Calculated properties

In the lab, FePt3 (phase not stated) shows an ordered moment of 3.3 μB (for Fe). According to DFT (LDA), FePt₃ [P4/mmm, #123] has a density of states N(E) averaged over approximately EF ± 0.4 eV of 1.050 states/eV per atom and a maximum spin magnetic moment on a single atom of 3.227 μ_B.